Simulation summary

* Ba3BiAsS8 (P3m1): PET-OMat-S (machine-learned potential) (remark: doubtful: the cell and its end members may not have kept one structure) mixing enthalpy with respect to P-3m1 Ba3As2S8 and P-3m1 Ba3Bi2S8 8.800 meV per atom